First-principles data

crystal	space group	case	functional	remark	result
chalcopyrite cadmium germanium arsenide	-	elements: metals	r²SCAN	-	E_form of the lowest-energy stoichiometric antisite pair 1.29 eV
neodymium tungstate	Pbcn, no. 60	-	r²SCAN	4f moments left out	net spin moment 0.0 μ_B/atom
GdCd2Sn	P4/mmm, no. 123	(001) surface plane	BEEF-vdW, on RPBE's structures	-	H adsorption energy (BEEF-vdW) 0.12 eV
Bi2O2(SO4)	C2/c	interstitial Fe	the study of a defect (r2SCAN, against HSE06's band edges)	-	E_form (mid-gap Fermi level, growth conditions favoring the defect) 2.73 eV; formation energy of the interstitial with the Fermi level at midgap, referenced to the pure element 1.54 eV
cobalt digermanide	Cmce, no. 64	(210) surface plane, treated as non-magnetic	GGA-PBEsol	-	surface formation energy 1.3 J/m2
Sr2ZrO4	Pbam, no. 55	(011) surface plane	r²SCAN	-	surface formation energy 1.0 J/m2
PbAc4Te3	I4/mmm, no. 139	-	r2SCAN+rVV10	-	net spin moment 0.0 μ_B/atom
sodium cuprate(III)	C2/m, no. 12	-	RPA on RPBE's orbitals, for r2SCAN's lowest face	-	RPA surface energy 0.37 J/m2